crystal & space group & method & E_form [eV atom⁻¹] \\
\hline
CuRb3C4 & I4/mmm, no. 139 & HSE06 & 0.33 \\